Simulation summary

Within SevenNet-l3i5 (machine-learned potential), a substitutional Cs impurity at the Ba site in cubic BaCuSi (space group P2$_1$3) (1 in 8) is found to have a substitution energy of 1.65 eV. Within PET-MAD-S 1.6 (machine-learned potential), a substitutional Hg impurity at the In site in trigonal HfPdIn (space group P31m) (1 in 9) is found to have a substitution energy of 0.36 eV.